Calculations on a magnesium dopant on a hafnium site (Mg_Hf) in baddeleyite-type HfO₂ (μ_tot(q = -1) = 1 μB, μ_tot(q = -2) = 0 μB) with DFT (r2SCAN) (remark: one charge is never the lowest (negative U); from an extrapolated curve; such values missed their lab check) yield a Franck–Condon shift dFC in charge state -1, from the geometry of charge state -2 of 0.56 eV and a HR factor, q = -1, starting at the q = -2 geometry of 16.